Calculated properties

optB88-vdW run on HfZrB (P21/m), P21/m order with 64% unlike pairs (remark: doubtful: it includes the strain energy of another functional's geometry) finished: energy relative to the P2/m ordering = 0.924 meV/atom
MACE-MPA-0 (machine-learned potential) run on CrN4TiV2 (Cmmm) finished: energy relative to the P2/m ordering = 14.08 meV/atom
r2SCAN+SOC run on Mg2ZrTaN4 (Imma), Imma order with 62% unlike pairs (remark: doubtful: it includes the strain energy of another functional's geometry) finished: energy relative to the P2/m ordering = 18.01 meV/atom
PET-OMat-S+D3(BJ) (machine-learned potential) run on Ca2InLaS4 (Cmmm) finished: energy relative to the P2/m ordering = -8.093 meV/atom
DFT (PBEsol) run on GeSiTe2Y4 (Imma), Imma configuration, 46% heteroatomic pairs finished: energy relative to the P2/m ordering = 2.251 meV/atom
AM05 run on CdMgNSc (R3m) (remark: doubtful: it includes the strain energy of another functional's geometry) finished: energy relative to the P2/m ordering = -176.8 meV/atom
DFT (PBEsol) run on Cd2SrTe4Y (Imma), Imma configuration, 46% heteroatomic pairs finished: energy relative to the P2/m ordering = 0.739 meV/atom
HSE06+D3 run on I4LiY (P-1) finished: energy relative to the P2/m ordering = -3.859 meV/atom
DFT (LDA) run on MgPbSn2Te4 (Cmmm) (remark: doubtful: it includes the strain energy of another functional's geometry) finished: energy relative to the P2/m ordering = -18.17 meV/atom
rVV10 run on InSbSe4 (P-1) (remark: doubtful: the cells may differ in a second way, such as a distortion that only some of them made, so their differences needn't come from the stated change) finished: energy relative to the P2/m ordering = -17.49 meV/atom
SG4 run on GeLa4P2Se (P-1) (remark: doubtful: it includes the strain energy of another functional's geometry) finished: energy relative to the P2/m ordering = 13.44 meV/atom
WC run on As2BrClSr4 (P1) (remark: doubtful: it includes the strain energy of another functional's geometry) finished: energy relative to the P2/m ordering = -0.606 meV/atom